Calculated properties

vdW-DF-C09 run on CaCs2S3SeZn2 (space group Cm) finished: mixing energy relative to Cs2CaZn2S4 and Cs2CaZn2Se4 in the C2/m structure = 4.277 meV/atom